First-principles data

Calculations on a Si atom (bonded to H and 3 Cl) of intact adsorbed SiHCl3 on bare (110) face of RuAl (coverage = 1.00/nm2) with r2SCAN+rVV10 (remark: at best metastable, as a reacted form is lower) yield an interatomic distance between bonded Si and H atoms of 1.47 Å, a shortest Si–Cl bond length of 2.03 Å, a maximum Si–Cl bond length of 2.05 Å and a height above the topmost non-hydrogen atom of the adsorbate-free surface of 3.3 Å. With RPBE on r2SCAN+rVV10 geometries, we obtain for a wurtzite-type AlN(0001) capacitor with O-terminated RuO2(101) electrodes at zero bias (single-domain film, 8 cation layers, strained rutile RuO2 contacts lattice-matched to the film) (remark: the same calculation in HSE06 missed its lab check; an electrode reconstructed; an interface reacted) an electron injection barrier at the electrode from which the polarization points away of 3.60 eV, an electron barrier height for polarization directed toward the interface of 2.35 eV, a hole barrier Φh at the interface with negative bound polarization charge of 0.70 eV and a hole barrier height for polarization directed toward the interface of 1.95 eV. With optB88-vdW//rev-vdW-DF2, we obtain for PH* → H* + P* on Si-terminated NiSi2(111) (remark: the same calculation in rev-vdW-DF2 missed its lab check) an activation energy from the adsorbed reactant of 0.17 eV. With ωB97X-D3(BJ), we obtain for gaseous OsBr⁺ (quintet, cation of: osmium monobromide) an Os partial atomic charge (Hirshfeld) of 0.82 e, a Br partial atomic charge (Hirshfeld) of 0.18 e, a Hirshfeld spin population on the Os atom of 3.58 and a Hirshfeld spin population on the Br atom of 0.42.